DFT results

crystal	space group	method	result	experiment
YNaCl<sub>4</sub>	#13	r2SCANh	calculated least direct gap 6.10 eV; density 2.56 g/cm³; energy above competing phases -1 meV/atom	-
KBiPd2O4	P4/mmm	DFT-HSE06	calculated least direct gap 1.78 eV; density 7.46 g/cm³	-
Fr<sub>2</sub>IBr<sub>5</sub>	#11	r2SCAN+rVV10	calculated least direct gap 2.26 eV	-
CsKBiAs	P212121	DFT-HSE06	calculated least direct gap 0.78 eV	-
Rb2FeF6	I4/mmm	DFT-r2SCAN	calculated least direct gap 1.02 eV	-
Sb2O3	Iba2	DFT-HSE06	calculated least direct gap 3.32 eV	Sb2O3 (orthorhombic, Pccn): optical gap = 3.3 eV
double perovskite TiCa<sub>2</sub>SiO<sub>6</sub>	-	r2SCANh	calculated least direct gap 3.80 eV; density 4.14 g/cm³; energy above competing phases 82 meV/atom	-
zircon-type ThGeO<sub>4</sub>	-	DFT-HSE06	calculated least direct gap 5.94 eV	-